Simulation summary

crystal  symmetry  case  theory  remark  result
InAl3P4  P-43m, #215  niobium-on-aluminum substitution (NbAl), atomically ordered alloy  r2SCAN  -  Bader charge of the Nb atom (defect charge +2) 1.63 e; Bader charge of the Nb atom (defect charge +1) 1.51 e; Bader charge of the Nb atom (defect charge 0) 1.35 e; Bader charge of the Nb atom (defect charge -1) 1.20 e
3C-gallium monophosphide  -  niobium-on-gallium substitution (NbGa)  r2SCAN  this charge state isn't settled  Bader charge of the Nb atom (defect charge -1) 1.21 e